Simulation summary

pristine (111) facet of Cu, ordered monolayer of the amine C10H6F17N (R-NH2 → RNH2*, R = 1H,1H,2H,2H-perfluorodecyl)
functional: r2SCAN+rVV10 on rev-vdW-DF2 geometries
remark: this kind of calculation missed its lab check
most stable coverage by energy per molecule (among 2.6, 3.04 and 3.64): 3.04 molecules/nm²